La₃Ga₂ (I4/mmm, tetragonal), (001) biaxial strain, ε_∥ = +3%, ε_⊥ = 0 by r²SCAN → minimum optical phonon frequency ω_min at the Γ point (imaginary modes negative) 39.14 cm^-1
LaIr (Cmcm, orthorhombic) by vdW-DF-cx → calculated electronic band gap 0.00 eV